r2SCAN+rVV10 predicts that the reaction C6H5O* + H* → phenol at a full inhibitor layer of phenol (bound by phenol + OH* → C6H5O* + H2O; 3.6 per nm²) on amorphous Al2O3 with 7.2 OH per nm² (1.11 nm² cell) (remark: one patch of a glass that a learned potential made; the slab has a lower form) has a Bader atomic charge of the Al atom taking part in the reaction, at the transition state of 2.59 e and a Bader atomic charge of the H atom taking part in the reaction, at the transition state of 0.63 e.